First-principles data

According to r2SCAN, SmInS₃ (Pnma, #62) (carriers: electrons, per-atom: 0.1) has a Tc at 0.1 e/atom electron doping (r2SCAN) of 16.0 K, a r2SCAN superconducting transition temperature from anisotropic theory with 0.1 added electrons per atom of 18.2 K, an EPC constant λ at an n-type doping level of 0.1 electrons/atom (r2SCAN) of 1.26 and an α²F-weighted log-average phonon energy from r2SCAN with 0.1 excess electrons per atom of 13.8 meV. According to r2SCAN, chalcopyrite GaAlAs₂ (carriers: electrons, per-atom: 0.1) has a Tc at 0.1 e/atom electron doping (r2SCAN) of 3.4 K, a r2SCAN superconducting transition temperature from anisotropic theory with 0.1 added electrons per atom of 3.5 K, an EPC constant λ at an n-type doping level of 0.1 electrons/atom (r2SCAN) of 0.65 and an α²F-weighted log-average phonon energy from r2SCAN with 0.1 excess electrons per atom of 11.8 meV. At the r2SCAN level, Pb₂SnO₆ (Pnnm, #58) (carriers: electrons, per-atom: 0.1) shows a Tc at 0.1 e/atom electron doping (r2SCAN) of 6.7 K, a r2SCAN superconducting transition temperature from anisotropic theory with 0.1 added electrons per atom of 6.9 K, an EPC constant λ at an n-type doping level of 0.1 electrons/atom (r2SCAN) of 0.60 and an α²F-weighted log-average phonon energy from r2SCAN with 0.1 excess electrons per atom of 28.4 meV. According to r2SCAN, yttrium sulfide (Y₂S₃) (R3̄c, #167) (carriers: electrons, per-atom: 0.1) has a Tc at 0.1 e/atom electron doping (r2SCAN) of 6.7 K, a r2SCAN superconducting transition temperature from anisotropic theory with 0.1 added electrons per atom of 7.4 K, an EPC constant λ at an n-type doping level of 0.1 electrons/atom (r2SCAN) of 0.72 and an α²F-weighted log-average phonon energy from r2SCAN with 0.1 excess electrons per atom of 16.4 meV. According to r2SCAN, NaLiTe (P4/nmm, #129) (carriers: electrons, per-atom: 0.1) has a Tc at 0.1 e/atom electron doping (r2SCAN) of 5.0 K, a r2SCAN superconducting transition temperature from anisotropic theory with 0.1 added electrons per atom of 5.5 K, an EPC constant λ at an n-type doping level of 0.1 electrons/atom (r2SCAN) of 0.75 and an α²F-weighted log-average phonon energy from r2SCAN with 0.1 excess electrons per atom of 11.9 meV. At the r2SCAN level, RbNaAl₂Te₄ (P4/mcc, #124) (carriers: electrons, per-atom: 0.1) shows a Tc at 0.1 e/atom electron doping (r2SCAN) of 13.2 K, a r2SCAN superconducting transition temperature from anisotropic theory with 0.1 added electrons per atom of 14.0 K, an EPC constant λ at an n-type doping level of 0.1 electrons/atom (r2SCAN) of 1.70 and an α²F-weighted log-average phonon energy from r2SCAN with 0.1 excess electrons per atom of 8.0 meV. At the r2SCAN level, scandium(III) sulfide (Sc₂S₃) (Fddd, #70) (carriers: electrons, per-atom: 0.1) shows a Tc at 0.1 e/atom electron doping (r2SCAN) of 0.0 K, a r2SCAN superconducting transition temperature from anisotropic theory with 0.1 added electrons per atom of 0.0 K, an EPC constant λ at an n-type doping level of 0.1 electrons/atom (r2SCAN) of 0.23 and an α²F-weighted log-average phonon energy from r2SCAN with 0.1 excess electrons per atom of 25.2 meV. According to r2SCAN, orthorhombic germanium monosulfide (Pnma, #62) (carriers: electrons, per-atom: 0.1) has a Tc at 0.1 e/atom electron doping (r2SCAN) of 15.9 K, a r2SCAN superconducting transition temperature from anisotropic theory with 0.1 added electrons per atom of 16.4 K, an EPC constant λ at an n-type doping level of 0.1 electrons/atom (r2SCAN) of 1.50 and an α²F-weighted log-average phonon energy from r2SCAN with 0.1 excess electrons per atom of 10.7 meV.